Neutral Ge(Cd) in Cd2GeSe4 [I-42m, #121] (35-atom simulation cell, with respect to the elemental phases) was studied in DFT (r2SCAN), where its formation energy equals 2.0 eV.